Calculated properties

## Ti3Cu (Pm-3n)
WC results
remark: doubtful: the average over energy may be far from the value at the Fermi level itself, and can even change the other way
D(E) averaged from about 0.2 eV below to about 0.2 eV above EF: 1.259 states/eV per atom

## Mo2Al3 (Fdd2)
r2SCAN results
D(E) averaged from about 0.2 eV below to about 0.2 eV above EF: 0.614 states/eV per atom